First-principles data

transition-state theory on rev-vdW-DF2//r2SCAN+rVV10 predicts that the reaction Hf(NMe2)4 → Hf(NMe2)3* + NMe2* (Hf(NMe2)4 = tetrakis(dimethylamido)hafnium) at a full inhibitor layer of iodoethane (bound by EtI → C2H4* + I* + ½ H2; 2.5 per nm²) on Ru(0001) (clean surface) (A = 1.57 nm², P = 10 Pa) (remark: not checked against measurements; from a constrained structure, not a true saddle; the inhibitors move aside, over an unknown barrier; with estimated vibrations) has a log10 of the surface reaction rate constant relative to the adsorbed state, k in s⁻¹, T = 250 °C of -10.2.
transition-state theory on ωB97M-V//r2SCAN+rVV10 predicts that the reaction Ru(acac)2(CO)2 → Ru(acac)2(CO)* + CO (Ru(acac)2(CO)2 = bis(acetylacetonato)dicarbonylruthenium) at a full inhibitor layer of (dimethylamino)trimethylsilane (bound by SiMe3(NMe2) + H* → SiC3H9* + C2H7N; 0.7 per nm²) on methylated amorphous SiO2 (a model of SiOCH), with 2.8 Si-CH3 and 1.4 OH per nm² (1.45 nm² cell, gas at 10 Pa) (remark: not checked against measurements; one patch of a glass that a learned potential made; the slab may have a lower form; with estimated vibrations) has a log10 of the surface reaction rate constant relative to the adsorbed state, k in s⁻¹, T = 250 °C of -4.6.
transition-state theory on HSE06-D3(BJ)//r2SCAN+rVV10 gives the reaction Si-H* + MoO2Cl2 → Si-MoO2Cl* + HCl at a full inhibitor layer of butylphosphonic acid (bound by BuPO3H2 + H* → PC4H10O3* + H2; 5.1 per nm²), less one molecule per cell, on Si(100)-(2×1), with one H on each dimer atom (1.18 nm² cell, gas at 10 Pa) (remark: not checked against measurements; a higher saddle may lie on the way; from a constrained structure, not a true saddle; the true top may be higher; with estimated vibrations) a log10 of the surface reaction rate constant relative to the adsorbed state, k in s⁻¹, T = 400 °C of -7.9.
transition-state theory on rev-vdW-DF2//r2SCAN+rVV10 gives the reaction [C5H4N]* + Hf(NMe2)4 → NMe2* + [C5H4N]Hf(NMe2)3* (Hf(NMe2)4 = tetrakis(dimethylamido)hafnium) at a full inhibitor layer of pyridine (bound by pyridine → C5H4N* + ½ H2; 4.7 per nm²) on W(110) (clean surface) (A = 1.48 nm², P = 10 Pa) (remark: not checked against measurements; from a constrained structure, not a true saddle; with estimated vibrations) a log10 of the surface reaction rate constant relative to the adsorbed state, k in s⁻¹, T = 250 °C of -34.7.